Calculated properties

strained cells' stresses (r²SCAN) predicts that CuBeGaSe3 [Cm] has a longitudinal modulus, as AMSET was given it of 123 GPa. strained cells' stresses (r²SCAN+rVV10) gives monoclinic copper hafnium telluride Cu<sub>2</sub>HfTe<sub>3</sub> [No. 12] (temperature: 600, bands: hse06, carriers: holes, doping: 19) a longitudinal modulus, as AMSET was given it of 89 GPa. strained cells' stresses (r²SCAN+rVV10) gives monoclinic indium selenide In<sub>4</sub>Se<sub>5</sub> [No. 5] (temperature: 600, bands: hse06, carriers: electrons, doping: 19) a longitudinal modulus, as AMSET was given it of 50 GPa. strained cells' stresses (r²SCAN+rVV10) predicts that monoclinic Cu<sub>6</sub>HfTaTe<sub>7</sub>I [No. 8] has a longitudinal modulus, as AMSET was given it of 65 GPa. strained cells' stresses (r²SCAN+rVV10) gives Ca6PbN2Se [Fm-3m] (temperature: 600, bands: hse06, carriers: holes, doping: 19) a longitudinal modulus, as AMSET was given it of 132 GPa. strained cells' stresses (r²SCAN+rVV10) predicts that cubic PtGeTe [No. 198] (temperature: 300, bands: hse06, carriers: holes, doping: 19) has a longitudinal modulus, as AMSET was given it of 229 GPa. strained cells' stresses (r²SCAN) predicts that tetragonal HgAl<sub>2</sub>GeSb<sub>4</sub> [No. 121] (temperature: 600, bands: hse06, carriers: electrons, doping: 19) has a longitudinal modulus, as AMSET was given it of 90 GPa. strained cells' stresses (r²SCAN+rVV10) predicts that triclinic Hg<sub>4</sub>As<sub>3</sub>P<sub>5</sub> [No. 1] (temperature: 600, bands: hse06, carriers: holes, doping: 19) has a longitudinal modulus, as AMSET was given it of 94 GPa. strained cells' stresses (r²SCAN+rVV10) predicts that monoclinic In<sub>3</sub>SbTe<sub>3</sub> [No. 8] (temperature: 600, bands: hse06, carriers: holes, doping: 19) has a longitudinal modulus, as AMSET was given it of 47 GPa. strained cells' stresses (r²SCAN) gives rhombohedral BaCaCd<sub>2</sub>Sn<sub>2</sub>P<sub>4</sub> [No. 160] (temperature: 600, bands: hse06, carriers: holes, doping: 19) a longitudinal modulus, as AMSET was given it of 98 GPa. r²SCAN gives tetragonal AgCu<sub>2</sub>PSe<sub>4</sub> [No. 121] (temperature: 600, carriers: holes, doping: 19) a longitudinal modulus, as AMSET was given it of 91 GPa. strained cells' stresses (r²SCAN) predicts that rhombohedral ZrIBr [No. 160] (temperature: 900, bands: hse06, carriers: holes, doping: 19) has a longitudinal modulus, as AMSET was given it of 42 GPa. strained cells' stresses (r²SCAN) predicts that 2H-SiC [P63mc] (temperature: 300, bands: hse06, carriers: holes, doping: 19) has a longitudinal modulus, as AMSET was given it of 496 GPa. strained cells' stresses (r²SCAN) predicts that monoclinic platinum tin oxide Pt<sub>3</sub>SnO<sub>8</sub> [No. 14] (temperature: 900, bands: hse06, carriers: electrons, doping: 19) has a longitudinal modulus, as AMSET was given it of 351 GPa. strained cells' stresses (r²SCAN+rVV10) predicts that tetragonal magnesium aluminum tin antimonide MgAl<sub>2</sub>SnSb<sub>4</sub> [No. 82] (temperature: 600, bands: hse06, carriers: electrons, doping: 19) has a longitudinal modulus, as AMSET was given it of 82 GPa. strained cells' stresses (r²SCAN+rVV10) predicts that monoclinic As<sub>2</sub>Te<sub>3</sub> [No. 14] (temperature: 300, bands: hse06, carriers: holes, doping: 19) has a longitudinal modulus, as AMSET was given it of 37 GPa.